DFT results

Si3Ge (P-4m2) with Al on 0.521% of the Si sites (1.9×10²⁰ cm⁻³), ordered alloy, periodic array of neutral dopants, site beside 2 Si and 2 Ge, at the undoped r2SCAN lattice, site symmetry mm2, no spin-orbit coupling by r2SCAN meta-GGA (remark: not checked against measurements; another form is close in energy, and other methods may prefer it) → Fermi level depth below the valence band maximum (undoped host, rigid-band approximation, same hole concentration) 0.124 eV, Fermi-level density of states N(EF) for the same number of holes in rigid host bands 2.6e+21 per eV per cm³
Zn-doped AlAs (F-43m, 3.4×10²⁰ cm⁻³, 1.56% of Al sites substituted), regularly spaced neutral dopants, constrained to the pristine r2SCAN cell, no SO coupling by LAK on r²SCAN geometries (remark: not checked against measurements) → valence band maximum relative to the Fermi level in the undoped crystal with the same hole density and a uniform neutralising background 0.092 eV
InSb (F-43m) with Si on 1.56% of the Sb sites (2.3×10²⁰ cm⁻³), periodic array of neutral dopants, at the undoped r2SCAN+rVV10 lattice, no spin-orbit coupling by TASK on r²SCAN geometries (remark: not checked against measurements) → penetration of the Fermi level into the valence band 0.133 eV, EC − EF 0.538 eV
Be-doped GaAlAs2 (P-4m2, 1.4×10²¹ cm⁻³, 12.5% of Al sites substituted), ordered alloy supercell, periodic charge-neutral doping, pristine r2SCAN lattice constants, SOC not included by TASK on r²SCAN geometries (remark: not checked against measurements) → penetration of the Fermi level into the valence band 0.294 eV, EC − EF 2.222 eV
Cd-doped InSb (F-43m, 4.5×10²⁰ cm⁻³, 3.12% of In sites substituted), neutral dopants in a periodic supercell, lattice constants fixed at the undoped r2SCAN+rVV10 values, without SOC by LAK on r²SCAN geometries (remark: not checked against measurements) → Fermi level depth below the valence band maximum (undoped host, rigid-band approximation, same hole concentration) 0.198 eV, Fermi-level density of states N(EF) for the same number of holes in rigid host bands 3.6e+21 per eV per cm³
Zn-doped SiGe (F-43m, 7.3×10²⁰ cm⁻³, 3.12% of Si sites substituted), ordered alloy supercell, periodic charge-neutral doping, pristine r2SCAN lattice constants, SOC not included by TASK on r²SCAN geometries (remark: not checked against measurements) → Fermi level depth below the valence band maximum (undoped host, rigid-band approximation, same hole concentration) 0.501 eV, Fermi-level density of states N(EF) for the same number of holes in rigid host bands 5e+21 per eV per cm³
Ge-doped InSb (F-43m, 2.3×10²⁰ cm⁻³, 1.56% of Sb sites substituted), neutral dopants in a periodic supercell, lattice constants fixed at the undoped r2SCAN+rVV10 values, without SOC by r2SCAN meta-GGA (remark: not checked against measurements) → Fermi level depth below the valence band maximum (undoped host, rigid-band approximation, same hole concentration) 0.128 eV, Fermi-level density of states N(EF) for the same number of holes in rigid host bands 2.7e+21 per eV per cm³
Mg-doped AlP (F-43m, 3.8×10²⁰ cm⁻³, 1.56% of Al sites substituted), regularly spaced neutral dopants, constrained to the pristine r2SCAN cell, no SO coupling by TASK on r²SCAN geometries (remark: not checked against measurements) → valence band maximum relative to the Fermi level in the undoped crystal with the same hole density and a uniform neutralising background 0.082 eV
Be-doped GaP (F-43m, 3.9×10²⁰ cm⁻³, 1.56% of Ga sites substituted), regularly spaced neutral dopants, constrained to the pristine r2SCAN cell, no SO coupling by r2SCAN meta-GGA (remark: not checked against measurements) → penetration of the Fermi level into the valence band 0.136 eV, EC − EF 1.983 eV
C-doped BP (F-43m, 6.7×10²⁰ cm⁻³, 1.56% of P sites substituted), regularly spaced neutral dopants, constrained to the pristine r2SCAN cell, no SO coupling by TASK on r²SCAN geometries (remark: not checked against measurements) → penetration of the Fermi level into the valence band 0.257 eV, EC − EF 1.724 eV
F-43m phase of ZnTe with Cu-for-Zn substitution at 6.25% of the Zn positions (doping level 1.1×10²¹ cm⁻³), neutral dopants in a periodic supercell, lattice constants fixed at the undoped r2SCAN+rVV10 values, without SOC by HSE06 on r²SCAN geometries (remark: not checked against measurements) → penetration of the Fermi level into the valence band 0.223 eV, EC − EF 2.389 eV
F-43m phase of ZnTe with As-for-Te substitution at 6.25% of the Te positions (doping level 1.1×10²¹ cm⁻³), neutral dopants in a periodic supercell, lattice constants fixed at the undoped r2SCAN+rVV10 values, without SOC by LAK on r²SCAN geometries (remark: not checked against measurements) → valence band maximum relative to the Fermi level in the undoped crystal with the same hole density and a uniform neutralising background 0.251 eV
Be-doped AlAs (F-43m, 3.4×10²⁰ cm⁻³, 1.56% of Al sites substituted), regularly spaced neutral dopants, constrained to the pristine r2SCAN cell, no SO coupling by r2SCAN meta-GGA (remark: not checked against measurements) → valence band maximum relative to the Fermi level in the undoped crystal with the same hole density and a uniform neutralising background 0.090 eV
C-doped AlP (F-43m, 7.6×10²⁰ cm⁻³, 3.12% of P sites substituted), regularly spaced neutral dopants, constrained to the pristine r2SCAN cell, no SO coupling by TASK on r²SCAN geometries (remark: not checked against measurements) → Fermi level depth below the valence band maximum (undoped host, rigid-band approximation, same hole concentration) 0.132 eV, Fermi-level density of states N(EF) for the same number of holes in rigid host bands 8.3e+21 per eV per cm³
ZnTe (F-43m) with Li on 3.12% of the Zn sites (5.6×10²⁰ cm⁻³), periodic array of neutral dopants, at the undoped r2SCAN+rVV10 lattice, no spin-orbit coupling by LAK on r²SCAN geometries (remark: not checked against measurements) → penetration of the Fermi level into the valence band 0.155 eV, EC − EF 2.307 eV